Computed values

Calculations on the Rb2Pd3Se4 (010) surface [Fddd] (11.1 Å thick film) with DFT (PBEsol) yield a surface energy of 0.77 J/m². With PET-OMat-S (machine-learned potential), we obtain for the (11-20) surface of Ti2CN [R-3m] (6.1 Å film) a surface energy of 2.99 J/m².